{"formula": "Mo1 Nb4 Ta1", "sg": "P-3m1", "xc": "r2SCAN", "phonon-limited in-plane resistivity ρ_ab at room temperature [μΩ·cm]": 20.72, "phonon contribution to the c-axis resistivity at room temperature [μΩ·cm]": 20.71, "e-ph coupling constant": 1.030, "electronic mean free path at room temperature [nm]": 3.240}
{"formula": "Hf4AlAsN2", "sg": "P-6m2", "xc": "r2SCAN", "phonon-limited in-plane resistivity ρ_ab at room temperature [μΩ·cm]": 33.46, "phonon contribution to the c-axis resistivity at room temperature [μΩ·cm]": 50.03, "e-ph coupling constant": 0.408, "electronic mean free path at room temperature [nm]": 6.239}
{"formula": "Ba1 Cu1 Zn1", "sg": "P-6m2", "case": "lattice fixed to that of BaAuCu", "xc": "PBEsol", "phonon-limited in-plane resistivity ρ_ab at room temperature [μΩ·cm]": 18.98, "phonon contribution to the c-axis resistivity at room temperature [μΩ·cm]": 30.22, "e-ph coupling constant": 0.449, "electronic mean free path at room temperature [nm]": 6.464}
{"formula": "Ir2 Ru1", "sg": "I4/mmm", "xc": "PBEsol", "phonon-limited in-plane resistivity ρ_ab at room temperature [μΩ·cm]": 5.816, "phonon contribution to the c-axis resistivity at room temperature [μΩ·cm]": 7.674, "e-ph coupling constant": 0.428, "electronic mean free path at room temperature [nm]": 7.936}
{"formula": "Hf1 N3 Zr2", "sg": "P-6m2", "xc": "r2SCAN", "phonon-limited in-plane resistivity ρ_ab at room temperature [μΩ·cm]": 42.66, "phonon contribution to the c-axis resistivity at room temperature [μΩ·cm]": 10.27, "e-ph coupling constant": 0.409, "electronic mean free path at room temperature [nm]": 7.481}
{"formula": "Sc1 Zn3", "sg": "P6_3/mmc", "xc": "PBEsol", "phonon-limited in-plane resistivity ρ_ab at room temperature [μΩ·cm]": 24.15, "phonon contribution to the c-axis resistivity at room temperature [μΩ·cm]": 19.27, "e-ph coupling constant": 0.379, "electronic mean free path at room temperature [nm]": 6.264}
{"formula": "Mg1 N4 Zr3", "sg": "I4/mmm", "xc": "r2SCAN", "phonon-limited in-plane resistivity ρ_ab at room temperature [μΩ·cm]": 17.72, "phonon contribution to the c-axis resistivity at room temperature [μΩ·cm]": 36.03, "e-ph coupling constant": 0.590, "electronic mean free path at room temperature [nm]": 6.241}
{"formula": "B2 Ir2 La1 N2 Y1", "sg": "P4mm", "xc": "r2SCAN", "phonon-limited in-plane resistivity ρ_ab at room temperature [μΩ·cm]": 34.33, "phonon contribution to the c-axis resistivity at room temperature [μΩ·cm]": 38.71, "e-ph coupling constant": 0.414, "electronic mean free path at room temperature [nm]": 10.89}
{"formula": "Cu1 Ge2 La2 Pd1", "sg": "P-6m2", "case": "lattice fixed to that of La2NiCuGe2", "xc": "r2SCAN", "phonon-limited in-plane resistivity ρ_ab at room temperature [μΩ·cm]": 26.51, "phonon contribution to the c-axis resistivity at room temperature [μΩ·cm]": 623.8, "e-ph coupling constant": 0.328, "electronic mean free path at room temperature [nm]": 7.685}
{"formula": "Ag1 Cu1 Mg4", "sg": "P4/mmm", "xc": "r2SCAN", "phonon-limited in-plane resistivity ρ_ab at room temperature [μΩ·cm]": 4.385, "phonon contribution to the c-axis resistivity at room temperature [μΩ·cm]": 4.891, "e-ph coupling constant": 0.217, "electronic mean free path at room temperature [nm]": 25.81}
{"formula": "Mo3 Nb2 Ti1", "sg": "P4/mmm", "xc": "r2SCAN", "phonon-limited in-plane resistivity ρ_ab at room temperature [μΩ·cm]": 14.20, "phonon contribution to the c-axis resistivity at room temperature [μΩ·cm]": 17.56, "e-ph coupling constant": 0.881, "electronic mean free path at room temperature [nm]": 4.631}
{"formula": "Nb4Ti3Mo2", "sg": "P-3m1", "xc": "r2SCAN", "phonon-limited in-plane resistivity ρ_ab at room temperature [μΩ·cm]": 56.84, "phonon contribution to the c-axis resistivity at room temperature [μΩ·cm]": 63.00, "e-ph coupling constant": 0.940, "electronic mean free path at room temperature [nm]": 1.649}
{"formula": "Ga1 In2 Zr1", "sg": "P4/mmm", "xc": "r2SCAN", "phonon-limited in-plane resistivity ρ_ab at room temperature [μΩ·cm]": 19.54, "phonon contribution to the c-axis resistivity at room temperature [μΩ·cm]": 26.33, "e-ph coupling constant": 0.581, "electronic mean free path at room temperature [nm]": 7.590}
{"formula": "LaTiPt2Ga", "sg": "I-4m2", "xc": "r2SCAN", "phonon-limited in-plane resistivity ρ_ab at room temperature [μΩ·cm]": 47.88, "phonon contribution to the c-axis resistivity at room temperature [μΩ·cm]": 231.5, "e-ph coupling constant": 0.523, "electronic mean free path at room temperature [nm]": 2.868}
{"formula": "Nb2W2CN3", "sg": "P3m1", "xc": "r2SCAN", "phonon-limited in-plane resistivity ρ_ab at room temperature [μΩ·cm]": 13.85, "phonon contribution to the c-axis resistivity at room temperature [μΩ·cm]": 119.9, "e-ph coupling constant": 0.474, "electronic mean free path at room temperature [nm]": 6.554}
{"formula": "Ag3 Ga1", "sg": "P-6m2", "xc": "r2SCAN", "phonon-limited in-plane resistivity ρ_ab at room temperature [μΩ·cm]": 7.129, "phonon contribution to the c-axis resistivity at room temperature [μΩ·cm]": 5.495, "e-ph coupling constant": 0.353, "electronic mean free path at room temperature [nm]": 19.64}
{"formula": "Co2 Si2 Y1", "sg": "I4/mmm", "xc": "PBEsol", "phonon-limited in-plane resistivity ρ_ab at room temperature [μΩ·cm]": 17.50, "phonon contribution to the c-axis resistivity at room temperature [μΩ·cm]": 9.698, "e-ph coupling constant": 0.189, "electronic mean free path at room temperature [nm]": 10.88}
{"formula": "hexagonal HfB2", "observed": "resistivity = 10 μΩ cm", "xc": "PBEsol", "phonon-limited in-plane resistivity ρ_ab at room temperature [μΩ·cm]": 4.437, "e-ph coupling constant": 0.122, "electronic mean free path at room temperature [nm]": 48.44}
{"formula": "Al8 Ni1 Sc2", "sg": "P4/mmm", "xc": "r2SCAN", "phonon-limited in-plane resistivity ρ_ab at room temperature [μΩ·cm]": 7.545, "phonon contribution to the c-axis resistivity at room temperature [μΩ·cm]": 23.98, "e-ph coupling constant": 0.207, "electronic mean free path at room temperature [nm]": 16.43}
{"formula": "Mo3 N2", "sg": "R-3c", "xc": "r2SCAN", "phonon-limited in-plane resistivity ρ_ab at room temperature [μΩ·cm]": 41.87, "phonon contribution to the c-axis resistivity at room temperature [μΩ·cm]": 66.20, "e-ph coupling constant": 0.889, "electronic mean free path at room temperature [nm]": 2.528}
{"formula": "Al5 Ni1 Pd4", "sg": "P4/mmm", "case": "lattice fixed to that of NiCu4Al5", "xc": "r2SCAN", "phonon-limited in-plane resistivity ρ_ab at room temperature [μΩ·cm]": 5.526, "phonon contribution to the c-axis resistivity at room temperature [μΩ·cm]": 7.227, "e-ph coupling constant": 0.333, "electronic mean free path at room temperature [nm]": 18.24}
{"formula": "Ag5 W1", "sg": "R32", "xc": "r2SCAN", "phonon-limited in-plane resistivity ρ_ab at room temperature [μΩ·cm]": 118.1, "phonon contribution to the c-axis resistivity at room temperature [μΩ·cm]": 68.45, "e-ph coupling constant": 0.652, "electronic mean free path at room temperature [nm]": 2.259}
{"formula": "C2 P2 Ta3 Ti1", "sg": "P3m1", "xc": "r2SCAN", "phonon-limited in-plane resistivity ρ_ab at room temperature [μΩ·cm]": 16.62, "phonon contribution to the c-axis resistivity at room temperature [μΩ·cm]": 15.47, "e-ph coupling constant": 0.303, "electronic mean free path at room temperature [nm]": 10.42}
{"formula": "Hf2 Se1 Si2 Te1", "sg": "P4mm", "xc": "PBEsol", "remark": "doubtful", "phonon-limited in-plane resistivity ρ_ab at room temperature [μΩ·cm]": 16.02, "phonon contribution to the c-axis resistivity at room temperature [μΩ·cm]": 155.8, "e-ph coupling constant": 0.103, "electronic mean free path at room temperature [nm]": 28.48}